Simulation summary

formula; case; theory; remark; result
nitrided SiO2 on the polar faces of 4H-SiC; "C atom (bonded to 2 H at 1.09 Å and 2 Si at 1.93 to 1.97 Å; bonded to the added H; 1.3 Å into the amorphous SiO2 from the interface at the Si face (0001) of 4H-SiC) at interstitial H (charge 0; spin moment 1 μB; 1.5 Å into the amorphous SiO2 from the interface at the Si face (0001) of 4H-SiC) in a stack"; HSE06 ΔSCF; "atoms' shifts narrowly missed their lab check; one small model of the interface; the mean of any spin-split line; includes a wider rearrangement of the stack; atoms move off their sites; includes this model's interface dipole"; C 1s XPS chemical shift from the mean binding energy in the defect-free 4H-SiC interior 0.46 eV
(2×2) phase of fcc-site O on Pt(111) at 1/4 ML coverage; "C atom (in C9H15Pt; bonded to 2 H and C, and to Pt of the surface) of the adsorbed product of the step Pt(MeCp)Me3 → C9H15Pt* + H* (Pt(MeCp)Me3 dissociates at a C-H bond of the ring's methyl), coverage 0.94 per nm²"; RPBE ΔSCF on r2SCAN+rVV10 geometries; "not checked against measurements; the program warned about the relaxation's electronic state; the product may have lower forms"; core-level C 1s binding-energy shift (relative to C bonded to H, 2 C and Pt in gaseous Pt(MeCp)Me3, C-C 1.43 Å, C-Pt 2.33 Å, after adding the adsorbate-free surface's work function) -0.74 eV
bare Ge(100) in the p(2×2) buckled-dimer reconstruction; "C atom (bonded to 3 H and N; one of 6 alike) of intact adsorbed SiH(NMe2)3, coverage 0.78 per nm²"; r2SCAN ΔSCF on r2SCAN+rVV10 geometries; not checked against measurements; "C 1s core-level shift (CLS) referenced to C with 3 H and one N as bonded neighbors in the free tris(dimethylamino)silane (3DMAS) molecule 1.02 eV; C 1s BE shift (initial-state only, vs. C bound to 3 H and N in (Me2N)3SiH gas) 2.11 eV; ΔBE_FS(C 1s) vs. C bonded to 3 H and N in gas-phase HSi(NMe2)3 -1.09 eV"
hydroxylated wurtzite ZnO(10-10) bearing terminal OH, bridging OH and H2O at 3.0, 3.0 and 3.0 per nm² respectively; "C atom (in C2H5Zn; bonded to 3 H and C) of the adsorbed product of the step O-H* + ZnEt2 → O-ZnEt* + C2H6, coverage 0.75 per nm²"; PBEsol ΔSCF on r2SCAN+rVV10 geometries; "not checked against measurements; the product may have lower forms"; C 1s binding energy shift vs. C bonded to 3 H and C in gas-phase DEZ -1.03 eV